Calculated properties

compound & symmetry & case & method & remark & D(E) averaged from about 0.4 eV below to about 0.4 eV above EF [states/eV per atom] \\
\hline
PdSe6Ta2 & - & Cl(Se) (site 3 of 3) in a sheet, x_Cl = 8.33% & optB88-vdW & doubtful & 0.211 \\
hexagonal ordered Ta0.5Nb0.5C & P-6m2 & B(i)^0, 48 atoms/cell & DFT-PBE & - & 0.352 \\